First-principles data

Compound  Space group  Case  Functional  Result
In2AlN3  P3m1  -  GGA-PBEsol  a 3.393 Å; cell parameter along the c axis 16.59 Å; crystallographic density D_x 5.998 g/cm^3; avg. NN distance r_NN 2.026 Å; shortest N–X distance (X in the first shell) 1.873 Å; largest N–ligand distance in the first coordination shell 2.191 Å
ZnP4  P4_12_12  +1.2% uniaxial strain along [100]  GGA-PBEsol  cell volume per atom 17.8 Å^3/atom
HfZrSe4  -  sheet, +1% biaxial strain in its plane  HSE06@PBE  electron affinity (EA) 4.67 eV
GeGa2Te4  I-4m2  -  GGA-PBEsol  cell volume per atom 26.5 Å^3/atom